- HfSiO4 [I41/amd], La on Hf's site next to Si on Hf's site, in its lowest form at each charge: DFT-r2SCAN (remark: not checked against measurements) charge-state -1 relaxation volume, Fermi level pinned to the valence band edge 8.8 Å^3, Ω_rel for q = -1 with EF at the conduction-band minimum 4.9 Å^3, formation energy shift per percent of tensile biaxial (001) strain, q = -1, at EF = EV -179 meV/%, strain derivative of the defect formation energy for uniaxial stress along [100] (tensile strain positive), charge state -1, EF at the VBM, minimum over defect orientations -200 meV/%, maximum strain derivative of the defect formation energy over orientations, uniaxial tension along [100], charge state -1, Fermi level at the VBM 30 meV/%
- cubic boron arsenide [F-43m], Ge-on-B substitution, global-minimum configuration found for each charge state: DFT-r2SCAN (remark: not checked against measurements) charge-state +1 relaxation volume, Fermi level pinned to the valence band edge 16.4 Å^3, Ω_rel for q = +1 with EF at the conduction-band minimum 15.3 Å^3, formation energy shift per percent of tensile biaxial (001) strain, q = +1, at EF = EV -222 meV/%, formation energy change per unit tensile strain under [110] uniaxial stress, q = +1, EF at the valence band maximum -109 meV/%
- 4H-SiC [P63mc], Mg on Si's site next to S on C's site, in its lowest form at each charge: DD-r2SCAN (remark: not checked against measurements) charge-state +1 relaxation volume, Fermi level pinned to the valence band edge 15.3 Å^3, Ω_rel for q = +1 with EF at the conduction-band minimum 15.8 Å^3, formation energy shift per percent of tensile biaxial (001) strain, q = +1, at EF = EV -514 meV/%, strain derivative of the defect formation energy for uniaxial stress along [100] (tensile strain positive), charge state +1, EF at the VBM, minimum over defect orientations -240 meV/%, maximum strain derivative of the defect formation energy over orientations, uniaxial tension along [100], charge state +1, Fermi level at the VBM -187 meV/%
- monoclinic zirconium dioxide [P21/c], complex formed by a Ca-on-Zr substitution and a Cl-on-O substitution, global-minimum configuration found for each charge state: DFT-HSE06 (remark: not checked against measurements) charge-state -1 relaxation volume, Fermi level pinned to the valence band edge 10.8 Å^3, Ω_rel for q = -1 with EF at the conduction-band minimum 11.4 Å^3, formation energy shift per percent of tensile biaxial (001) strain, q = -1, at EF = EV -424 meV/%, formation energy change per unit tensile strain under [100] uniaxial stress, q = -1, EF at the valence band maximum -92 meV/%